DFT results

1. Si(100)-(2×1), with one OH and one H on each dimer, and every OH on the same side of the row, reaction O-H* + SiH2(NEt2)2 → O-SiH2(NEt2)* + HNEt2 (first ligand exchange), 1.18 nm² cell: ωB97M-V//r²SCAN+rVV10 (remark: not checked against measurements) E$_{ads}$ of the unreacted molecule (negative = bound) -0.88 eV, reaction energy ΔE, separated reactants → separated products -0.91 eV, ΔE$_{rxn}$ from the separated reactants to the separated products, at the most favourable site found -1.09 eV, pre-desorption reaction energy, from separated reactants to adsorbed products -1.45 eV, energy of desorption of the gaseous product 0.54 eV
2. F-covered monoclinic HfO$_2$($\bar{1}$11), 18.3 F atoms/nm², etch step *HfF5 + HCl(g) → *HfF5-Cl + H (on 1 F) (HCl splitting its H-Cl bond), cell area 1.31 nm²: RPBE//r²SCAN+rVV10 (remark: not checked against measurements; the surface is metastable, as it has a lower form) adsorption energy E$_{ads}$ prior to reaction, with negative values for exothermic adsorption 0.27 eV